monoclinic Ni6Ga3Al (P21/m) / DFT-r2SCAN / Al 3p orbital occupancy per atom 2.4 / band center ε_3p − EF of occupied Al states -4.54 eV
cubic VMnRuRh (F-43m) / DFT-r2SCAN / Rh 4d orbital occupancy per atom 8.3 / band center ε_4d − EF of occupied Rh states -3.43 eV
Zr2GaN (R3m) / DFT-r2SCAN / Zr 4d orbital occupancy per atom 2.8 / band center ε_4d − EF of occupied Zr states -2.73 eV / Ga 4s orbital occupancy per atom 1.2 / band center ε_4s − EF of occupied Ga states -6.03 eV / Ga 4p orbital occupancy per atom 2.2 / band center ε_4p − EF of occupied Ga states -2.28 eV
CaRu4B4 (P42/n) / DFT-r2SCAN / Ru 4d orbital occupancy per atom 7.2 / band center ε_4d − EF of occupied Ru states -3.11 eV / B 2p orbital occupancy per atom 2.5 / band center ε_2p − EF of occupied B states -4.20 eV
Li3Fe2(PO4)3 (R-3) / r2SCAN+U / Fe 3d orbital occupancy per atom 5.6 / centre of gravity of the occupied Fe 3d states with respect to the top of the valence band -5.76 eV / P 3p orbital occupancy per atom 1.0 / centre of gravity of the occupied P 3p states with respect to the top of the valence band -5.03 eV / O 2p orbital occupancy per atom 5.1 / centre of gravity of the occupied O 2p states with respect to the top of the valence band -2.83 eV
tetragonal Al2AsS4 (P4/nnc) / DFT-r2SCAN / Al 3p orbital occupancy per atom 1.6 / As 4s orbital occupancy per atom 1.9 / centre of gravity of the occupied As 4s states with respect to the top of the valence band -9.43 eV / As 4p orbital occupancy per atom 2.6 / S 3p orbital occupancy per atom 4.7 / centre of gravity of the occupied S 3p states with respect to the top of the valence band -2.45 eV
Cr4ZnC2P (P-6m2) / DFT-r2SCAN / Cr 3d orbital occupancy per atom 5.1 / band center ε_3d − EF of occupied Cr states -2.59 eV / Zn 3d orbital occupancy per atom 10 / band center ε_3d − EF of occupied Zn states -7.21 eV / C 2p orbital occupancy per atom 3.3 / band center ε_2p − EF of occupied C states -4.44 eV
C13H20O6S (P-1) / r2SCAN+rVV10 / C 2p orbital occupancy per atom 2.8 / centre of gravity of the occupied C 2p states with respect to the top of the valence band -4.57 eV / H 1s orbital occupancy per atom 0.7 / centre of gravity of the occupied H 1s states with respect to the top of the valence band -4.99 eV / O 2p orbital occupancy per atom 4.7 / centre of gravity of the occupied O 2p states with respect to the top of the valence band -3.43 eV
Th3Ga2 (P4/mbm) / DFT-r2SCAN / Th 6d orbital occupancy per atom 2.9 / band center ε_6d − EF of occupied Th states -1.45 eV / Th 5f orbital occupancy per atom 0.4 / band center ε_5f − EF of occupied Th states -0.94 eV / Ga 4s orbital occupancy per atom 1.1 / band center ε_4s − EF of occupied Ga states -6.07 eV
monoclinic LaNi3Zn9 (C2/m) / DFT-r2SCAN / Zn 3d orbital occupancy per atom 10 / band center ε_3d − EF of occupied Zn states -7.49 eV
cubic La3GaO (Pm-3m) / r2SCAN+rVV10 / Ga 4p orbital occupancy per atom 2.2 / band center ε_4p − EF of occupied Ga states -1.41 eV / O 2p orbital occupancy per atom 4.6 / band center ε_2p − EF of occupied O states -5.63 eV
orthorhombic FePt5Ga2 (Cmmm) / DFT-r2SCAN / Ga 4p orbital occupancy per atom 2.2 / band center ε_4p − EF of occupied Ga states -4.97 eV
orthorhombic Ba2MgBiSb (Cmc21) / r2SCAN+rVV10 / Ba 5p orbital occupancy per atom 6.0 / centre of gravity of the occupied Ba 5p states with respect to the top of the valence band -13.46 eV / Bi 6s orbital occupancy per atom 1.8 / centre of gravity of the occupied Bi 6s states with respect to the top of the valence band -9.79 eV / Bi 6p orbital occupancy per atom 4.9 / centre of gravity of the occupied Bi 6p states with respect to the top of the valence band -1.20 eV
Ti2Pd3In (P-3m1) / DFT-r2SCAN / Ti 3d orbital occupancy per atom 2.7 / band center ε_3d − EF of occupied Ti states -2.19 eV / Pd 4d orbital occupancy per atom 9.2 / band center ε_4d − EF of occupied Pd states -3.77 eV / In 5s orbital occupancy per atom 1.2 / band center ε_5s − EF of occupied In states -6.41 eV
ZrRuPdIn (F-43m) / DFT-r2SCAN / In 5s orbital occupancy per atom 1.1 / band center ε_5s − EF of occupied In states -6.69 eV / In 5p orbital occupancy per atom 2.3 / band center ε_5p − EF of occupied In states -3.41 eV
triclinic C30H30N8O6 (P-1) / r2SCAN+rVV10 / N 2p orbital occupancy per atom 3.4 / centre of gravity of the occupied N 2p states with respect to the top of the valence band -4.33 eV
cubic YbAu2In (Fm-3m) / DFT-r2SCAN / In 5s orbital occupancy per atom 1.1 / band center ε_5s − EF of occupied In states -5.75 eV / In 5p orbital occupancy per atom 2.2 / band center ε_5p − EF of occupied In states -3.20 eV
monoclinic SrPd3Sb2 (C2/m) / DFT-r2SCAN / Pd 4d orbital occupancy per atom 9.4 / band center ε_4d − EF of occupied Pd states -3.04 eV / Sb 5s orbital occupancy per atom 1.6 / band center ε_5s − EF of occupied Sb states -9.87 eV / Sb 5p orbital occupancy per atom 3.7 / band center ε_5p − EF of occupied Sb states -3.38 eV
Cs4SrU3O12 (Im-3m) / DFT-r2SCAN / Cs 5p orbital occupancy per atom 5.9 / centre of gravity of the occupied Cs 5p states with respect to the top of the valence band -6.42 eV / U 6d orbital occupancy per atom 1.7 / centre of gravity of the occupied U 6d states with respect to the top of the valence band -3.03 eV / U 5f orbital occupancy per atom 2.5 / centre of gravity of the occupied U 5f states with respect to the top of the valence band -1.80 eV
orthorhombic YRhGa (Pnma) / DFT-r2SCAN / Ga 4p orbital occupancy per atom 2.2 / band center ε_4p − EF of occupied Ga states -2.60 eV
orthorhombic Ti4Mn3Ga (Pmmm) / DFT-r2SCAN / Ti 3d orbital occupancy per atom 2.9 / band center ε_3d − EF of occupied Ti states -1.71 eV / Mn 3d orbital occupancy per atom 5.9 / band center ε_3d − EF of occupied Mn states -1.92 eV / Ga 4s orbital occupancy per atom 1.2 / band center ε_4s − EF of occupied Ga states -7.00 eV
tetragonal LaCu2Sb2O4Te2 (I4/mmm) / r2SCAN+rVV10 / Sb 5s orbital occupancy per atom 1.7 / band center ε_5s − EF of occupied Sb states -8.26 eV / Sb 5p orbital occupancy per atom 1.6 / band center ε_5p − EF of occupied Sb states -5.40 eV / O 2p orbital occupancy per atom 4.9 / band center ε_2p − EF of occupied O states -4.75 eV
rhombohedral IrPt3Sb8 (R-3) / DFT-r2SCAN / Sb 5p orbital occupancy per atom 3.2 / band center ε_5p − EF of occupied Sb states -3.14 eV
rhombohedral Cs4La3PaSe8 (R-3m) / r2SCAN+rVV10 / Cs 5p orbital occupancy per atom 6.0 / band center ε_5p − EF of occupied Cs states -10.38 eV / La 5d orbital occupancy per atom 1.8 / La 4f orbital occupancy per atom 0.2 / band center ε_4f − EF of occupied La states -3.11 eV / Pa 6d orbital occupancy per atom 2.2
tetragonal Ca4PtAu (P4/mmm) / DFT-r2SCAN / Pt 5d orbital occupancy per atom 9.6 / band center ε_5d − EF of occupied Pt states -3.22 eV / Au 5d orbital occupancy per atom 9.9 / band center ε_5d − EF of occupied Au states -5.10 eV
trigonal NaMgCrF6 (P-31c) / r2SCAN+U / Cr 3d orbital occupancy per atom 3.9 / centre of gravity of the occupied Cr 3d states with respect to the top of the valence band -1.95 eV / F 2p orbital occupancy per atom 5.7 / centre of gravity of the occupied F 2p states with respect to the top of the valence band -3.55 eV
Ba4Bi3MnO12 (Im-3m) / DFT-r2SCAN / Ba 5p orbital occupancy per atom 5.9 / band center ε_5p − EF of occupied Ba states -11.99 eV / Bi 6s orbital occupancy per atom 1.3 / band center ε_6s − EF of occupied Bi states -8.82 eV / Bi 6p orbital occupancy per atom 1.2 / band center ε_6p − EF of occupied Bi states -5.18 eV
orthorhombic Cs5SbO (Immm) / r2SCAN+rVV10 / O 2p orbital occupancy per atom 5.4 / centre of gravity of the occupied O 2p states with respect to the top of the valence band -1.67 eV
triclinic Ag3Al7 (P-1) / DFT-r2SCAN / Ag 4d orbital occupancy per atom 9.7 / band center ε_4d − EF of occupied Ag states -5.87 eV / Al 3p orbital occupancy per atom 2.2 / band center ε_3p − EF of occupied Al states -4.41 eV
orthorhombic EuSbO2I (Cmcm) / DFT-r2SCAN / Sb 5p orbital occupancy per atom 1.6 / centre of gravity of the occupied Sb 5p states with respect to the top of the valence band -6.36 eV / O 2p orbital occupancy per atom 4.9 / centre of gravity of the occupied O 2p states with respect to the top of the valence band -5.94 eV / I 5p orbital occupancy per atom 5.3 / centre of gravity of the occupied I 5p states with respect to the top of the valence band -4.38 eV
tetragonal Na7O2At3 (I4/mmm) / DFT-r2SCAN / O 2p orbital occupancy per atom 5.4 / centre of gravity of the occupied O 2p states with respect to the top of the valence band -0.25 eV / At 6p orbital occupancy per atom 5.6 / centre of gravity of the occupied At 6p states with respect to the top of the valence band -2.40 eV
hexagonal Y3NiHg2In3 (P-62m) / DFT-r2SCAN / In 5s orbital occupancy per atom 1.2 / band center ε_5s − EF of occupied In states -5.93 eV / In 5p orbital occupancy per atom 2.6 / band center ε_5p − EF of occupied In states -2.66 eV